DFT results

At the optB86b-vdW level, Y2ScInN4 (P4/mmm) (-1.5% biaxial strain in the (001) plane) shows an E(ε) − E(0) of 7.549 meV atom⁻¹ and an average in-plane normal stress (+ tensile, − compressive) of -6.049 GPa. According to DFT-PBEsol, Ruddlesden–Popper O7Sr3Ti2 (I4/mmm, no. 139) (+1.5% shear deformation between [100] and [001]) has an E(ε) − E(0) of 0.712 meV atom⁻¹ and a shearing stress of 1.196 GPa.